{"formula": "amorphous In-Ga-Zn-O (In:Ga:Zn = 3:1:1)", "case": "O atom (bonded to 2 In and 3 Zn at 2.06 to 2.49 Å), pristine structure from quench run 8", "xc": "HSE06 on r²SCAN geometries", "remark": "such values missed their lab check; a learned potential made the glass", "¹⁷O quadrupole coupling constant (C_Q) [MHz]": -2.26}